Calculated properties

r2SCAN meta-GGA gives LaPdAuSn in P-6m2 an absorption of a small sphere in water (400 to 700 nm) of 21 μm²/μm³ and an absorption of a small sphere in water (700 to 1350 nm) of 7.9 μm²/μm³.
r2SCAN meta-GGA gives AgSn₄(PO₄)₆ in P-1 a bulk over shear modulus of 1.89, a longitudinal sound speed of 5.25 km/s, a transverse sound speed of 2.93 km/s, a mean sound speed of 3.26 km/s, a Debye temperature of 410 K and a minimum lattice thermal conductivity of 1.1 W/(m K).